[LAK + Boltzmann transport] Al-terminated CsCl-type NiAl(100) under a thin melt-quenched Al2O3 layer, surface cell of 131 Å², layer of 50 atoms/nm², ensemble average over 2 samples (remark: the same calculation in r2SCAN missed its lab check on pure metals; a learned potential made the layer): fraction of drift momentum lost in surface scattering, 1 - p (0 if specular) = 0.665, one surface's contribution to (ρ − ρ_0)d in a thick film = 7.50 μΩ cm nm
[LAK + Boltzmann transport] uncoated, contaminant-free fcc Al(111) with an atomically flat surface, 111 Å² surface supercell (remark: the same calculation in r2SCAN missed its lab check): fraction of drift momentum lost in surface scattering, 1 - p (0 if specular) = 0.478, one surface's contribution to (ρ − ρ_0)d in a thick film = 4.62 μΩ cm nm, diffuse scattering fraction 1 - p before relaxation (0 for specular scattering) = 0.478, slope of film resistivity versus inverse thickness per surface, thick-film limit, if surface scattering were fully diffuse = 9.67 μΩ cm nm
[r2SCAN + Boltzmann transport] (110)-oriented FCC Cu surface with one O atom adsorbed at the same site in every primitive surface cell, primitive 2D unit cell of the surface (remark: this method missed its lab check; the layer's order was imposed; the layer has no moiré or disorder to scatter from): fraction of drift momentum lost in surface scattering, 1 - p (0 if specular) = 0.254, direction-averaged (ρ − ρ_bulk)·d per surface of a thick film = 3.34 μΩ cm nm, excess resistivity × film thickness per surface, thick-film limit, for current flow along [1-10] = 3.16 μΩ cm nm, excess resistivity × film thickness per surface, thick-film limit, for current flow along [001] = 3.53 μΩ cm nm
[PBEsol+SOC + Boltzmann transport] bcc W(110) with one adsorbed W atom per cell, 114 Å² surface supercell (remark: the same calculation in r2SCAN missed its lab check): fraction of drift momentum lost in surface scattering, 1 - p (0 if specular) = 0.402, direction-averaged (ρ − ρ_bulk)·d per surface of a thick film = 6.34 μΩ cm nm, excess resistivity × film thickness per surface, thick-film limit, for current flow along [001] = 7.38 μΩ cm nm, excess resistivity × film thickness per surface, thick-film limit, for current flow along [1-10] = 5.30 μΩ cm nm, cross section for diffuse scattering per defect = 38.1 Å², Δ(ρt) relative to the clean surface, per defect per nm² = 6.00 μΩ cm nm
[PBEsol + Boltzmann transport] bcc W(100) under a thin melt-quenched TiN layer, layer of 44 atoms per nm², mean of 2 samples, 161 Å² surface cell (remark: the same calculation in r2SCAN missed its lab check; a learned potential made the layer; the bare face reconstructs in this cell; so thin a layer can crystallize, which makes the result depend on the cell; a lower electronic state was found but not used): fraction of drift momentum lost in surface scattering, 1 - p (0 if specular) = 0.761, one surface's contribution to (ρ − ρ_0)d in a thick film = 13.17 μΩ cm nm
[r2SCAN + Boltzmann transport] I4/mmm Pt2Si(112) with one adsorbed O atom per cell, 137 Å² surface supercell (remark: this method missed its lab check on pure metals): fraction of drift momentum lost in surface scattering, 1 - p (0 if specular) = 0.805, direction-averaged (ρ − ρ_bulk)·d per surface of a thick film = 24.15 μΩ cm nm, excess resistivity × film thickness per surface, thick-film limit, for current flow along [11-1] = 19.56 μΩ cm nm, excess resistivity × film thickness per surface, thick-film limit, for current flow along [1-10] = 28.73 μΩ cm nm, cross section for diffuse scattering per defect = 2.3 Å², Δ(ρt) relative to the clean surface, per defect per nm² = 0.68 μΩ cm nm
[LAK + Boltzmann transport] fcc Rh(100) capped with a thin melt-quenched SiOCH layer, surface cell of 116 Å², layer of 47 atoms/nm², ensemble average over 2 samples (remark: the same calculation in r2SCAN missed its lab check; a learned potential made the layer): fraction of drift momentum lost in surface scattering, 1 - p (0 if specular) = 0.788, one surface's contribution to (ρ − ρ_0)d in a thick film = 5.20 μΩ cm nm
[PBEsol + Boltzmann transport] clean Al-terminated Ru2Al3(001) surface (Os2Al3-type structure), terminated with the top layer 1.26 Å above the next ((Ru)) layer, (1×1) surface cell (remark: the same calculation in r2SCAN missed its lab check on pure metals): fraction of drift momentum lost in surface scattering, 1 - p (0 if specular) = 0.003, one surface's contribution to (ρ − ρ_0)d in a thick film = 0.05 μΩ cm nm, diffuse scattering fraction 1 - p before relaxation (0 for specular scattering) = 0.002, slope of film resistivity versus inverse thickness per surface, thick-film limit, if surface scattering were fully diffuse = 16.84 μΩ cm nm
[PBEsol + Boltzmann transport] Al-terminated CsCl-type NiAl(100) with one surface Al vacancy per cell, 131 Å² surface supercell (remark: the same calculation in r2SCAN missed its lab check on pure metals): fraction of drift momentum lost in surface scattering, 1 - p (0 if specular) = 0.272, one surface's contribution to (ρ − ρ_0)d in a thick film = 3.12 μΩ cm nm, cross section for diffuse scattering per defect = 32.7 Å², Δ(ρt) relative to the clean surface, per defect per nm² = 3.75 μΩ cm nm
[LAK + Boltzmann transport] MnP-type NiSi(001) (Si-term.) + 1 N(ads) per cell, slab cut with (Ni) as the second layer, 0.59 Å beneath the top one, surface area per cell 103 Å² (remark: the same calculation in r2SCAN missed its lab check on pure metals; the bare face reconstructs in this cell): fraction of drift momentum lost in surface scattering, 1 - p (0 if specular) = 0.710, direction-averaged (ρ − ρ_bulk)·d per surface of a thick film = 12.74 μΩ cm nm, excess resistivity × film thickness per surface, thick-film limit, for current flow along [010] = 18.64 μΩ cm nm, excess resistivity × film thickness per surface, thick-film limit, for current flow along [100] = 6.90 μΩ cm nm, cross section for diffuse scattering per defect = 29.9 Å², Δ(ρt) relative to the clean surface, per defect per nm² = 5.36 μΩ cm nm
[r2SCAN + Boltzmann transport] aluminum-terminated (10-10) surface of P6322 Al5W, flat and clean, primitive 2D unit cell of the surface (remark: this method missed its lab check on pure metals): fraction of drift momentum lost in surface scattering, 1 - p (0 if specular) = 0.414, direction-averaged (ρ − ρ_bulk)·d per surface of a thick film = 21.69 μΩ cm nm, excess resistivity × film thickness per surface, thick-film limit, for current flow along [1-210] = 11.03 μΩ cm nm, excess resistivity × film thickness per surface, thick-film limit, for current flow along [0001] = 32.57 μΩ cm nm, diffuse scattering fraction 1 - p before relaxation (0 for specular scattering) = 0.426, slope of film resistivity versus inverse thickness per surface, thick-film limit, if surface scattering were fully diffuse = 52.37 μΩ cm nm
[LAK + Boltzmann transport] face-centered cubic Rh(100) with randomly deposited, annealed C at an areal density of 7.8 atoms/nm², configurational average (2 samples), supercell area A = 116 Å² (remark: the same calculation in r2SCAN missed its lab check): fraction of drift momentum lost in surface scattering, 1 - p (0 if specular) = 0.670, one surface's contribution to (ρ − ρ_0)d in a thick film = 4.42 μΩ cm nm
[PBEsol + Boltzmann transport] chlorine adsorption system on bcc molybdenum (100) with one adsorbed atom per cell, 159 Å² surface supercell (remark: the same calculation in r2SCAN missed its lab check; the bare face reconstructs in this cell): fraction of drift momentum lost in surface scattering, 1 - p (0 if specular) = 0.675, one surface's contribution to (ρ − ρ_0)d in a thick film = 8.27 μΩ cm nm, cross section for diffuse scattering per defect = 8.5 Å², Δ(ρt) relative to the clean surface, per defect per nm² = 1.04 μΩ cm nm
[r2SCAN + Boltzmann transport] (110)-oriented PtAl2 (calcium fluoride structure) with adsorbed chlorine at one atom per surface cell, 148 Å² surface supercell (remark: this method missed its lab check on pure metals): fraction of drift momentum lost in surface scattering, 1 - p (0 if specular) = 0.459, direction-averaged (ρ − ρ_bulk)·d per surface of a thick film = 6.67 μΩ cm nm, excess resistivity × film thickness per surface, thick-film limit, for current flow along [1-10] = 5.69 μΩ cm nm, excess resistivity × film thickness per surface, thick-film limit, for current flow along [001] = 7.64 μΩ cm nm, cross section for diffuse scattering per defect = 14.0 Å², Δ(ρt) relative to the clean surface, per defect per nm² = 2.03 μΩ cm nm
[PBEsol + Boltzmann transport] uncoated, contaminant-free fcc Ir(100) with an atomically flat surface, 118 Å² surface supercell (remark: the same calculation in r2SCAN missed its lab check): fraction of drift momentum lost in surface scattering, 1 - p (0 if specular) = 0.263, one surface's contribution to (ρ − ρ_0)d in a thick film = 1.93 μΩ cm nm, diffuse scattering fraction 1 - p before relaxation (0 for specular scattering) = 0.283, slope of film resistivity versus inverse thickness per surface, thick-film limit, if surface scattering were fully diffuse = 7.34 μΩ cm nm
[r2SCAN + Boltzmann transport] RuAl(110) (CsCl prototype) with randomly placed, subsequently annealed N atoms at an areal density of 8.0 per nm², configurational average (2 samples), supercell area A = 101 Å² (remark: this method missed its lab check on pure metals): fraction of drift momentum lost in surface scattering, 1 - p (0 if specular) = 0.747, direction-averaged (ρ − ρ_bulk)·d per surface of a thick film = 8.15 μΩ cm nm, excess resistivity × film thickness per surface, thick-film limit, for current flow along [001] = 4.34 μΩ cm nm, excess resistivity × film thickness per surface, thick-film limit, for current flow along [1-10] = 11.95 μΩ cm nm
[PBEsol + Boltzmann transport] hcp Ru(10-10) with one adsorbed Ru atom per cell, as-cut d_12 = 0.78 Å, 92 Å² surface cell (remark: the same calculation in r2SCAN missed its lab check): fraction of drift momentum lost in surface scattering, 1 - p (0 if specular) = 0.664, direction-averaged (ρ − ρ_bulk)·d per surface of a thick film = 4.50 μΩ cm nm, excess resistivity × film thickness per surface, thick-film limit, for current flow along [1-210] = 5.61 μΩ cm nm, excess resistivity × film thickness per surface, thick-film limit, for current flow along [0001] = 3.39 μΩ cm nm, cross section for diffuse scattering per defect = 20.3 Å², Δ(ρt) relative to the clean surface, per defect per nm² = 1.38 μΩ cm nm
[r2SCAN + Boltzmann transport] C54 TiSi2(001) under a thin melt-quenched SiC layer, layer of 45 atoms per nm², mean of 2 samples, 157 Å² surface cell, with a the shortest axis and c the longest (remark: this method missed its lab check on pure metals; a learned potential made the layer; the bare face reconstructs in this cell): fraction of drift momentum lost in surface scattering, 1 - p (0 if specular) = 0.786, direction-averaged (ρ − ρ_bulk)·d per surface of a thick film = 12.91 μΩ cm nm, excess resistivity × film thickness per surface, thick-film limit, for current flow along [100] = 14.28 μΩ cm nm, excess resistivity × film thickness per surface, thick-film limit, for current flow along [010] = 11.52 μΩ cm nm
[LAK + Boltzmann transport] CsCl-structured RuAl(110) with a thin Al2O3 capping layer made by melt-quenching, surface cell of 101 Å², layer of 50 atoms/nm², ensemble average over 2 samples (remark: the same calculation in r2SCAN missed its lab check on pure metals; a learned potential made the layer): fraction of drift momentum lost in surface scattering, 1 - p (0 if specular) = 0.664, direction-averaged (ρ − ρ_bulk)·d per surface of a thick film = 7.27 μΩ cm nm, excess resistivity × film thickness per surface, thick-film limit, for current flow along [001] = 3.34 μΩ cm nm, excess resistivity × film thickness per surface, thick-film limit, for current flow along [1-10] = 11.21 μΩ cm nm
[LAK + Boltzmann transport] C54 TiSi2(001) with one adsorbed Al atom per cell, 157 Å² surface cell, with a the shortest axis and c the longest (remark: the same calculation in r2SCAN missed its lab check on pure metals; the bare face reconstructs in this cell): fraction of drift momentum lost in surface scattering, 1 - p (0 if specular) = 0.492, direction-averaged (ρ − ρ_bulk)·d per surface of a thick film = 8.06 μΩ cm nm, excess resistivity × film thickness per surface, thick-film limit, for current flow along [100] = 8.58 μΩ cm nm, excess resistivity × film thickness per surface, thick-film limit, for current flow along [010] = 7.52 μΩ cm nm, cross section for diffuse scattering per defect = 35.4 Å², Δ(ρt) relative to the clean surface, per defect per nm² = 5.80 μΩ cm nm
[LAK + Boltzmann transport] Al-terminated θ-CuAl2(110) roughened by 0.5 monolayer of its own atoms on random lattice sites, mean of 2 samples, cut with its top layer 1.35 Å above the next (Al) layer, termination variant 1, 163 Å² surface cell (remark: the same calculation in r2SCAN missed its lab check on pure metals): fraction of drift momentum lost in surface scattering, 1 - p (0 if specular) = 0.903, direction-averaged (ρ − ρ_bulk)·d per surface of a thick film = 12.13 μΩ cm nm, excess resistivity × film thickness per surface, thick-film limit, for current flow along [001] = 11.39 μΩ cm nm, excess resistivity × film thickness per surface, thick-film limit, for current flow along [1-10] = 12.87 μΩ cm nm
[PBEsol + Boltzmann transport] Al-terminated θ-CuAl2(100) under a thin melt-quenched TiN layer, layer areal density 43 atoms nm⁻², mean over 2 realizations, cleaved with the outermost plane 1.09 Å above the underlying (Al) plane, surface cell of 115 Å² (remark: the same calculation in r2SCAN missed its lab check on pure metals; a learned potential made the layer; the bare face reconstructs in this cell; so thin a layer can crystallize, which makes the result depend on the cell): fraction of drift momentum lost in surface scattering, 1 - p (0 if specular) = 0.863, direction-averaged (ρ − ρ_bulk)·d per surface of a thick film = 12.21 μΩ cm nm, excess resistivity × film thickness per surface, thick-film limit, for current flow along [001] = 10.62 μΩ cm nm, excess resistivity × film thickness per surface, thick-film limit, for current flow along [010] = 13.79 μΩ cm nm
[PBEsol+SOC + Boltzmann transport] fcc Ir(111) capped with a thin melt-quenched SiO2 layer, surface cell of 102 Å², layer of 38 atoms/nm², ensemble average over 2 samples (remark: the same calculation in r2SCAN missed its lab check; a learned potential made the layer): fraction of drift momentum lost in surface scattering, 1 - p (0 if specular) = 0.815, one surface's contribution to (ρ − ρ_0)d in a thick film = 5.08 μΩ cm nm
[PBEsol + Boltzmann transport] hcp Ru(10-10) surface covered by a thin SiO2 layer quenched from the melt, overlayer: 39 atoms/nm², samples averaged: 2, as-cut top interlayer distance: 0.78 Å, surface cell: 92 Å² (remark: the same calculation in r2SCAN missed its lab check; a learned potential made the layer): fraction of drift momentum lost in surface scattering, 1 - p (0 if specular) = 0.807, direction-averaged (ρ − ρ_bulk)·d per surface of a thick film = 5.47 μΩ cm nm, excess resistivity × film thickness per surface, thick-film limit, for current flow along [1-210] = 7.15 μΩ cm nm, excess resistivity × film thickness per surface, thick-film limit, for current flow along [0001] = 3.79 μΩ cm nm